Computed values

HSE06 run on monoclinic lanthanum diarsenide (space group P2₁/c) finished: computed E_g = 0.40 eV